formula & case & functional & remark & XPS binding-energy shift of Si 2p from the same atom's defect-free value [eV] \\
\hline
HfO₂/SiO₂/strained-Si₀.₇₅Ge₀.₂₅(001) stack (Si in-plane lattice parameter) & Si atom (bonded to 1 H at 1.48 Å, 2 Si at 2.32 to 2.33 Å and 1 Ge at 2.38 Å; bonded to the added H; 1.6 Å into the Si0.75Ge0.25 from the Si0.75Ge0.25/SiO2 interface at the channel's upper face) at a Si vacancy with added 2 H (charge 0; 2.5 Å into the Si0.75Ge0.25 from the Si0.75Ge0.25/SiO2 interface at the channel's upper face) in a stack & HSE06 ΔSCF & atoms' shifts narrowly missed their lab check; one small model of the interface; the alloy is an ordered stand-in; the frozen core made Si's shifts 12% too large in test molecules & -0.05 \\